| Formula | System | Method | Remark | Result |
|---|---|---|---|---|
| gaseous nPrNH2 | name: propylamine | r²SCAN-D4//ωB97X-D3(BJ) | - | adiabatic IP 8.34 eV |
| gaseous AlMe2(NCMe) | name: (acetonitrile)dimethylaluminium | ωB97M-V//ωB97X-D3(BJ) | not checked against measurements | adiabatic IP 4.97 eV |
| gaseous Ti(SiH3)4 | name: tetrakis(silyl)titanium | CCSD(T)//ωB97X-D3(BJ) | not checked against measurements | ionization energy (adiabatic, cation rearranged) 5.44 eV; vertical EA 2.57 eV; adiabatic electron affinity (EA_a) 2.93 eV; negative-ion vertical detachment energy 3.17 eV |
| gaseous RuO2I2 | name: diiododioxoruthenium | PBE0-D3(BJ)//ωB97X-D3(BJ) | not checked against measurements | ionization energy (adiabatic, cation rearranged) 9.16 eV; adiabatic electron affinity (EA_a) 3.31 eV |
| gaseous CH3NCH2CH2CH3 | - | ωB97M-V//ωB97X-D3(BJ) | not checked against measurements | ionization energy (adiabatic, cation rearranged) 5.09 eV |
| gaseous CF3I | name: trifluoroiodomethane | r²SCAN-D4//ωB97X-D3(BJ) | - | adiabatic IP 10.05 eV |
| gaseous CFI3 | name: fluorotriiodomethane | B2GP-PLYP-D3(BJ)//ωB97X-D3(BJ) | not checked against measurements | ionization energy (adiabatic, cation rearranged) 9.10 eV; vertical EA 1.21 eV; adiabatic electron affinity (EA_a) 1.94 eV; negative-ion vertical detachment energy 2.28 eV |
| gaseous GaMe2(nBu) | name: butyldimethylgallium | B2GP-PLYP-D3(BJ)//ωB97X-D3(BJ) | not checked against measurements | adiabatic IP 7.93 eV |
| gaseous NiCp2 | name: bis(cyclopentadienyl)nickel | r²SCAN-D4//ωB97X-D3(BJ) | a structure keeps a stray imaginary mode | adiabatic IP 6.15 eV |
| gaseous V(SH)3 | name: tris(sulfanyl)vanadium | ωB97M-V//ωB97X-D3(BJ) | not checked against measurements; unsure, as CCSD(T) disagrees | adiabatic IP 8.43 eV |
| gaseous AlH2(tBu) | name: (tert-butyl)dihydridoaluminium | r²SCAN-D4//ωB97X-D3(BJ) | - | adiabatic IP 7.78 eV |
| gaseous ZrCl | name: zirconium monochloride | PBE0-D3(BJ)//ωB97X-D3(BJ) | not checked against measurements; a ground state's spin is unsure | adiabatic IP 6.62 eV; vertical EA 0.92 eV; adiabatic electron affinity (EA_a) 0.95 eV |
| gaseous BH2(NEtMe) | name: (ethylmethylamino)borane | r²SCAN-D4//ωB97X-D3(BJ) | not checked against measurements | adiabatic IP 8.77 eV |
| gaseous CuBr2 | name: copper dibromide | PBE0-D3(BJ)//ωB97X-D3(BJ) | not checked against measurements; the double hybrid and the other functionals disagree; a ground state's spin is unsure | adiabatic IP 10.11 eV |
| gaseous SBr | name: sulfur monobromide | CCSD(T)//ωB97X-D3(BJ) | - | adiabatic IP 9.38 eV |
| gaseous BOCl2 | name: dichlorooxoboron | PBE0-D3(BJ)//ωB97X-D3(BJ) | not checked against measurements | ionization energy (adiabatic, cation rearranged) 10.73 eV; vertical EA 3.38 eV; adiabatic electron affinity (EA_a) 3.95 eV; negative-ion vertical detachment energy 4.51 eV |
| gaseous n-C3F7OCH3 | name: heptafluoropropyl methyl ether | ωB97M-V//ωB97X-D3(BJ) | not checked against measurements | adiabatic ionisation energy (cation relaxes to weakly associated fragments) 10.97 eV; adiabatic electron affinity (anion is a weakly bound complex of fragments) 0.73 eV |
| gaseous CHClI2 | name: chlorodiiodomethane | r²SCAN-D4//ωB97X-D3(BJ) | not checked against measurements | ionization energy (adiabatic, cation rearranged) 8.96 eV; vertical EA 0.85 eV; adiabatic electron affinity (anion is a weakly bound complex of fragments) 1.77 eV |
| gaseous RuO2Cl2 | name: dichlorodioxoruthenium | B2GP-PLYP-D3(BJ)//ωB97X-D3(BJ) | not checked against measurements; spin-contaminated | adiabatic IP 11.02 eV |
| gaseous CrO2HEt | name: ethylhydridodioxochromium | ωB97M-V//ωB97X-D3(BJ) | not checked against measurements; unsure, as CCSD(T) disagrees; the double hybrid and the other functionals disagree | ionization energy (adiabatic, cation rearranged) 6.71 eV; vertical EA 0.97 eV; EA_ad (rearranged anion structure) 2.85 eV; vertical detachment energy (VDE) of the structurally rearranged anion 3.39 eV |
| gaseous BMeCl | name: chloro(methyl)boron | B2GP-PLYP-D3(BJ)//ωB97X-D3(BJ) | - | adiabatic IP 6.64 eV |
| gaseous GeH(SiH3) | name: hydrido(silyl)germanium | CCSD(T)//ωB97X-D3(BJ) | not checked against measurements | ionization energy (adiabatic, cation rearranged) 8.08 eV; vertical EA 1.46 eV; adiabatic electron affinity (EA_a) 1.58 eV; negative-ion vertical detachment energy 1.66 eV |
| gaseous CoCl2(PH3) | name: dichloro(phosphine)cobalt | PBE0-D3(BJ)//ωB97X-D3(BJ) | not checked against measurements; a ground state's spin is unsure | adiabatic IP 9.00 eV |
| gaseous CdMe2 | name: dimethylcadmium | B2GP-PLYP-D3(BJ)//ωB97X-D3(BJ) | not checked against measurements | adiabatic IP 8.48 eV |
| gaseous MoCp(CO)3 | name: tricarbonyl(cyclopentadienyl)molybdenum | ωB97M-V//ωB97X-D3(BJ) | - | adiabatic IP 7.14 eV |
| gaseous AlHF | name: fluorohydridoaluminium | ωB97M-V//ωB97X-D3(BJ) | - | adiabatic IP 7.63 eV |
| gaseous MoO2Cl2(NMe3) | name: dichlorodioxo(trimethylamine)molybdenum | B2GP-PLYP-D3(BJ)//ωB97X-D3(BJ) | not checked against measurements | adiabatic ionisation energy (cation relaxes to weakly associated fragments) 8.32 eV; vertical EA 1.33 eV; adiabatic electron affinity (EA_a) 1.97 eV; negative-ion vertical detachment energy 2.15 eV |
| gaseous GaCl2I | name: dichloroiodogallium | PBE0-D3(BJ)//ωB97X-D3(BJ) | not checked against measurements | adiabatic IP 9.81 eV; adiabatic electron affinity (EA_a) 2.03 eV |
| gaseous Mo(CO)4(N2) | name: tetracarbonyl(dinitrogen)molybdenum | r²SCAN-D4//ωB97X-D3(BJ) | not checked against measurements | adiabatic IP 8.32 eV; vertical EA 1.74 eV; adiabatic electron affinity (EA_a) 2.01 eV; negative-ion vertical detachment energy 2.09 eV |
| gaseous SnCl3(OiPr) | name: trichloro(isopropoxo)tin | ωB97M-V//ωB97X-D3(BJ) | not checked against measurements; the ion is at best metastable | adiabatic IP 9.63 eV |
| gaseous NbCl3(NCO) | name: trichloro(isocyanato)niobium | ωB97M-V//ωB97X-D3(BJ) | not checked against measurements | adiabatic IP 7.67 eV |
| gaseous SFBr | name: bromofluorosulfur | CCSD(T)//ωB97X-D3(BJ) | - | adiabatic IP 9.53 eV |